When NaAgSe (Cmme) is calculated with GGA-PBEsol, the lowest optical-branch frequency at the BZ center (negative for an imaginary mode) is 38.93 cm^-1.
We ran PET-OMat-S (machine-learned potential) on Cd2Zn4S5Se (P3m1) and found that its lowest optical-branch frequency at the BZ center (negative for an imaginary mode) is 29.48 cm^-1.
When HgBe4S2Te3 (R3m) is calculated with PET-OMAD-S (machine-learned potential), the lowest optical-branch frequency at the BZ center (negative for an imaginary mode) is 19.45 cm^-1.
When Ba3Sn2O7 (Cmmm) is calculated with rigid-ion Morse (force field), the lowest optical-branch frequency at the BZ center (negative for an imaginary mode) is 34.11 cm^-1.